| Crystal | Space group | Method | Remark | ΔH_f [eV/atom] |
|---|---|---|---|---|
| Ta2WGeSi5 | C2 | rVV10 | doubtful: it includes the strain energy of another functional's geometry | -0.18 |
| HgBeC4N4S4 | I-4 | vdW-DF3-opt1 | - | -0.08 |
| Ti3Pt2Ga | P4/mmm | optB88-vdW | - | -0.78 |
| TiRhP | P-62m | DFT (r2SCAN) | - | -1.20 |
| CsKAgSb | Ama2 | vdW-DF3-opt2 | - | -0.41 |
| BaAuInGe2 | I-4m2 | SCAN+rVV10 | - | -0.54 |
| Au3In | P4/mmm | hybrid DFT (HSE06) | - | -0.11 |
| Ni2In-type MnCoGe | - | DFT (PBEsol) | - | -0.22 |
| La4O | Pm-3m | hybrid DFT (HSE06) | doubtful: it includes the strain energy of another functional's geometry | -1.14 |
| MnAu2 | Immm | DFT (PBEsol) | - | -0.06 |
| LaNiGa | P4/nmm | DFT (PBEsol) | - | -0.47 |
| Mg3TaNb2N6 | C2/m | DFT (r2SCAN) | - | -1.24 |
| LiNbRhIn | F-43m | RPA@r2SCAN | - | -0.42 |
| NbAs2 | P6422 | hybrid DFT (HSE06) | - | -0.32 |
| TaZrWSi6 | Fmm2 | rSCAN | - | -0.30 |
| InAlS2 | I4/mcm | PET-OMat-S (machine-learned potential) | - | -0.85 |
| Cs6OTe2 | P-3m1 | DFT (r2SCAN) | - | -1.24 |
| half-Heusler TiIrAs | - | optB88-vdW | - | -0.77 |
| SnCSi3 | Cm | hybrid DFT (HSE06) | - | 0.34 |
| CuSi2 | P4/mmm | OFR2 | - | 0.30 |
| GaAl4Sb5 | I-4m2 | DFT (PBEsol) | - | -0.12 |
| Cs2AlH5 | P4/mmm | RPA@r2SCAN | - | -0.33 |
| W2IrRu | I4/mmm | RPA@r2SCAN | - | -0.12 |
| tetragonal YNbO4 | I41/a | mBEEF | doubtful: it includes the strain energy of another functional's geometry | -3.52 |